DFT results

CoNb (space group P6<sub>3</sub>/mmc), neutral niobium vacancy (6-fold site), supercell of 36 atoms, under niobium-rich conditions by rev-vdW-DF2 (remark: doubtful: it includes the strain energy of another functional's geometry) -> formation enthalpy 2.34 eV
Ti3ZnO (space group Cmcm), neutral Ti vacancy (site 2 of 2), 30-atom cell, from the pure elements by HSE06 (remark: doubtful: it includes the strain energy of another functional's geometry) -> formation enthalpy 2.26 eV